Computed values

crystal	method	remark	300 °C reverse rate constant per site at unit coverages, log10(k/s⁻¹)
Al(CH₃)₂* + TiBr₄* -> Al(CH₃)₂Br* + TiBr₃* on γ-TiAl(110) with Al termination	harmonic transition-state theory on rev-vdW-DF2	this method missed its lab check on barriers	11.5